DFT results

We ran r2SCAN+D3(BJ) on BiAlSe (space group P2_1/m, monoclinic) (uniaxial [010] strain of -2.4%) (remark: without LO-TO splitting) and found that its highest zone-center phonon frequency is 399 cm⁻¹.

We ran optPBE-vdW on Sn2Au2Sr (space group I4/mmm, tetragonal) and found that its formation energy is -0.53 eV per atom.